First-principles data

Within PBEsol on rescaled r²SCAN geometries, an excess carbon atom in a-Ta₅₀C₂₅N₂₅ (averaged over structural models, ZPE neglected) (remark: not checked against measurements; one hop may have a higher saddle; exchange with the host's own atoms wasn't searched, and may be easier; for H in metallic glasses such barriers are mostly above the measured ones; a learned potential made the glass) is found to have a permeation activation energy per atom relative to diamond of 2.74 eV.
an excess nitrogen atom in a-Ta₅₀N₃₂O₁₈ (in one simulation cell, at the highest saddle point of the most favorable long-range diffusion path, 2.01, 2.02 and 2.10 Å from neighboring Ta atoms, excluding zero-point energy) was studied in PBEsol on rescaled r²SCAN geometries (remark: not checked against measurements; a cell of the glass isn't fully settled; the settled glass's own saddles weren't calculated, which makes the barrier unsure; exchange with the host's own atoms wasn't searched, and may be easier; for H in metallic glasses such barriers are mostly above the measured ones; a learned potential made the glass), where its permeability activation energy EΦ per atom referenced to N₂(g) equals -0.17 eV.
Within RPBE on rescaled r²SCAN geometries, an excess sulfur atom in a-Ti₃₇Al₂₇C₃₆ (averaged over structural models, ZPE neglected) (remark: not checked against measurements; a cell of the glass isn't fully settled; the settled glass's own saddles weren't calculated, which makes the barrier unsure; for H in metallic glasses such barriers are mostly above the measured ones; a learned potential made the glass) is found to have an energy barrier to permeation per permeating atom measured from gas-phase S₂ (S = 1) of 0.32 eV.
Within RPBE on rescaled r²SCAN geometries, an excess oxygen atom in a-Ti₄₂C₁₇N₄₁ (in one simulation cell, at the highest saddle point of the most favorable long-range diffusion path, 1.85, 2.02 and 2.12 Å from neighboring Ti atoms, excluding zero-point energy) (remark: not checked against measurements; an unconverged hop may be higher; for H in metallic glasses such barriers are mostly above the measured ones; a learned potential made the glass) is found to have an energy barrier to permeation per permeating atom measured from gas-phase O₂ (S = 1) of -0.07 eV.
an excess fluorine atom in a-Ru₇₀Ta₃₀ (in one cell, at the highest saddle of the easiest endless path, with nearby atoms Ru 2.06, Ta 2.07, Ru 2.17, Ta 2.61 Å away, without zero-point energy) was studied in r²SCAN (remark: not checked against measurements; an unconverged hop may be higher; for H in metallic glasses such barriers are mostly above the measured ones; a learned potential made the glass), where its permeability activation energy EΦ per atom referenced to F₂(g) equals -0.36 eV and its activation energy for diffusion equals 1.77 eV.
an excess hydrogen atom in a-Ta₇₅Si₂₅ (in one simulation cell, at the highest saddle point of the most favorable long-range diffusion path, 1.84, 1.86 and 1.86 Å from neighboring Ta atoms, excluding zero-point energy) was studied in RPBE on rescaled r²SCAN geometries (remark: the same calculation in r2SCAN missed its lab check on diffusion barriers; for H in metallic glasses such barriers are mostly above the measured ones; a learned potential made the glass), where its permeability activation energy EΦ per atom referenced to H₂(g) equals 0.29 eV and its activation energy for diffusion equals 0.60 eV.
Within RPBE on rescaled r²SCAN geometries, an excess chlorine atom in a-Ta₅₀C₂₅N₂₅ (in one cell, at the highest saddle of the easiest endless path, with nearby atoms Ta 2.34, Ta 2.35, Ta 2.35, N 2.57, Ta 2.57 Å away, without zero-point energy) (remark: not checked against measurements; for H in metallic glasses such barriers are mostly above the measured ones; a learned potential made the glass) is found to have a permeability activation energy EΦ per atom referenced to Cl₂(g) of 3.19 eV.
an extra O atom in amorphous Cu50Ta50 (in one cell, at the highest saddle of the easiest endless path, with nearby atoms Cu 1.93, Ta 2.01, Ta 2.06, Ta 2.36 Å away, without zero-point energy) was studied in PBEsol on rescaled r²SCAN geometries (remark: not checked against measurements; for H in metallic glasses such barriers are mostly above the measured ones; a learned potential made the glass), where its energy barrier to permeation per permeating atom measured from gas-phase O₂ (S = 1) equals -2.07 eV and its activation energy for diffusion equals 2.00 eV.
an excess carbon atom in a-TaC (single model, transition state limiting the easiest long-range path, neighbours C (1.46 Å), Ta (2.01 Å), Ta (2.04 Å), Ta (2.11 Å), ZPE not included) was studied in PBEsol on rescaled r²SCAN geometries (remark: not checked against measurements; a cell of the glass isn't fully settled; the settled glass's own saddles weren't calculated, which makes the barrier unsure; the chain of hops may not join up in DFT; exchange with the host's own atoms wasn't searched, and may be easier; for H in metallic glasses such barriers are mostly above the measured ones; a learned potential made the glass), where its permeation activation energy per atom relative to diamond equals 2.77 eV.
Within RPBE on rescaled r²SCAN geometries, an excess boron atom in a-WN (single model, transition state limiting the easiest long-range path, neighbours N (1.46 Å), W (2.07 Å), W (2.15 Å), W (2.39 Å), ZPE not included) (remark: not checked against measurements; an unconverged hop may be higher; for H in metallic glasses such barriers are mostly above the measured ones; a learned potential made the glass) is found to have an Ea for permeation per atom, referenced to α-rhombohedral B of 1.81 eV.
an excess fluorine atom in a-Cu₅₀Ta₅₀ (in one cell, at the highest saddle of the easiest endless path, with nearby atoms Cu 2.04, Ta 2.07, Ta 2.17, Cu 2.25 Å away, without zero-point energy) was studied in RPBE on rescaled r²SCAN geometries (remark: not checked against measurements; for H in metallic glasses such barriers are mostly above the measured ones; a learned potential made the glass), where its permeability activation energy EΦ per atom referenced to F₂(g) equals -0.51 eV and its activation energy for diffusion equals 1.66 eV.
an excess oxygen atom in a-NbN (in one cell, at the highest saddle of the easiest endless path, with nearby atoms Nb 2.16, Nb 2.19, Nb 2.23, N 2.42, Nb 2.51, Nb 2.62, Nb 2.70 Å away, without zero-point energy) was studied in PBEsol on rescaled r²SCAN geometries (remark: not checked against measurements; for H in metallic glasses such barriers are mostly above the measured ones; a learned potential made the glass), where its energy barrier to permeation per permeating atom measured from gas-phase O₂ (S = 1) equals -1.22 eV and its activation energy for diffusion equals 2.90 eV.